DFT results

Ti2FeIr2PdAl2 (P-4m2), +1% biaxial strain in the (001) plane by MN15-L → net magnetization 0.1 μ_B/atom